compound & symmetry & system & functional & remark & result \\
\hline
AuSbTe2 & Cmmm, orthorhombic & neutral interstitial gold, 32-atom supercell, elemental reference states & r2SCAN+SOC & doubtful: it includes the strain energy of another functional's geometry & formation energy 1.32 eV \\
VIr3 & Pm-3m, cubic & palladium incorporated on the iridium sublattice, 1 of 24 replaced & GGA-PBEsol & - & substitution energy 0.60 eV \\